Task: estimate the DFT-PBEsol result for MnFeIr2Co2Ga2 (P-4m2).
Answer: V/N 13 Å^3/atom

Task: estimate the DFT-PBEsol result for Co4Pd4PtRu4 (I4/m) (on the lattice of Co4Pd4PtNi4) (remark: doubtful).
Answer: net spin moment 0.4 μB/atom

Task: estimate the SevenNet-l3i5+D3(BJ) (machine-learned potential) result for Te2O2SeS (Pm) (remark: doubtful: it relaxed to a cell whose proportions differ from the given one's by over 8%).
Answer: formation energy from the elements -0.5 eV atom⁻¹

Task: estimate the DFT-PBEsol result for ordered Cd0.8Zn0.2S (R3m).
Answer: computed lowest direct band-gap energy E_dir 1.074 eV